We ran r2SCAN+rVV10 on a film of Rh(111) on wurtzite-structured AlN(11−20) and found that its separation between the metal and substrate slabs is 1.98 angstrom.
We ran r2SCAN+rVV10 on a film of Cu(111) on Ga2O3(010) (β-gallia type) and found that its separation between the metal and substrate slabs is 1.89 angstrom.
When a film of CuZn(110) on HfO2(−111) (baddeleyite type) is calculated with r2SCAN+rVV10, the separation between the metal and substrate slabs is 1.74 angstrom.
We ran r2SCAN+rVV10 on a film of Rh(001) on TiSi-terminated Mn5Si3-structured Ti5Si3(10−11) and found that its separation between the metal and substrate slabs is 0.97 angstrom.
When a film of Cu(111) on rutile-structured SnO2(101) is calculated with r2SCAN+rVV10, the separation between the metal and substrate slabs is 1.69 angstrom.
We ran r2SCAN+rVV10 on a film of Pt(111) on anti-CdI2-structured Ta2C(01−11) and found that its separation between the metal and substrate slabs is 2.09 angstrom.
We ran r2SCAN+rVV10 on a film of Mo(110) on B-type pentoxide-structured Ta2O5(111) and found that its separation between the metal and substrate slabs is 1.45 angstrom.
We ran r2SCAN+rVV10 on a film of Rh(001) on N-terminated TaN(11−21) (ε-TaN type) and found that its separation between the metal and substrate slabs is 1.56 angstrom.